unsupported 6-cation-layer HfO2 (010) slab cleaved from the monoclinic P21/c phase, HF adsorbed on both faces, 2 per 26 Å² on each; PBEsol on r2SCAN+rVV10 geometries (remark: not checked against measurements); surface energy (mean of both faces, relative to the crystal and free HF at 0 K) -0.88 J/m2; energy relative to the bulk monoclinic (P21/c) phase and free HF at 0 K -240.7 meV per cation; energy change from the bare film (per HF taken up, negative if favorable) -1.937 eV